Compound; Symmetry; System; Functional; Remark; Result
clean RuAl(110); -; "surface Ru atom (bonded to 6 Al and 4 Ru, and to Br of the adsorbate; 0.1 Å above the adsorbate-free surface's top heavy atom; one of 2 alike) beside intact adsorbed SiBr4, coverage 1.00 per nm²"; r2SCAN on r2SCAN+rVV10 geometries; at best metastable, as a reacted form is lower; "Bader charge of Ru (ground state) -1.68 e; Bader charge of Ru (with the core hole, counting its charge) -1.51 e"
bare Ru(0001) slab; -; "surface Ru atom (bonded to 9 Ru, and to Hf of the adsorbate; level with the adsorbate-free surface's top heavy atom; one of 2 alike) beside reacted HfCp2Cl2 (split into C10H10ClHf (on Ru) and Cl (on Ru)), coverage 0.99 per nm²"; r2SCAN on r2SCAN+rVV10 geometries; other products may be lower; "Bader charge of Ru (ground state) -0.35 e; Bader charge of Ru (with the core hole, counting its charge) -0.61 e; range of the initial-state Ru 3d5/2 shifts over the like atoms (highest less lowest) 0.17 eV"
Ta4N3; I4/mmm; Ru migration by the interstitial mechanism, an ordered alloy; r²SCAN; -; "Bader charge of Ru (at the transition state) -1.41 e; magnetic moment of Ru (at the transition state) 0.0 μB; relaxation volume (at the transition state) 22.5 Å³; shortest Ru-Ta distance (at the transition state) 2.32 Å; shortest Ru-N distance (at the transition state) 2.86 Å"
an extra Ru atom in amorphous TiO2; -; charge +2, mean over cells' lowest sites; r²SCAN; a learned potential made the glass; "Bader charge of Ru 1.32 e; net spin moment 0 μB"